Simulation summary

Crystal & Case & Functional & Remark & log10 of the gas-surface reaction rate per available site (s⁻¹) at a reactant partial pressure of 1 Torr and 100 °C & log10 of the gas-surface reaction rate per available site (s⁻¹) at a reactant partial pressure of 1 Torr and 200 °C & log10 of the gas-surface reaction rate per available site (s⁻¹) at a reactant partial pressure of 1 Torr and 300 °C & log10 of the gas-surface reaction rate per available site (s⁻¹) at a reactant partial pressure of 1 Torr and 400 °C \\
\hline
(101) face of α-cristobalite (SiO2) bearing 4.9 single silanols (≡Si–OH) per square nanometre & reaction Y-O-H* + InMe3 → Y-O-InMe2* + CH4 (next cycle's ligand exchange; following O-H* + YCp3 → O-Y(C5H5)2* + CpH and then O-Y(C5H5)2* + H2O → O-Y(C5H5)(OH)* + CpH and then O-Y(C5H5)(OH)* + H2O → O-Y(OH)2* + CpH; the grafted Y is bonded to three O and one OH of the surface), periodic cell with a 1.63 nm² cross section & transition-state theory on RPBE//r2SCAN+rVV10 & r2SCAN+rVV10 missed its lab check on barriers; a surface group had already gained or lost an atom, unlike in the equation; the reference surface relaxed to a lower form; the starting fragment isn't quite the equation's & -14.1 & -11.2 & -9.4 & -8.0 \\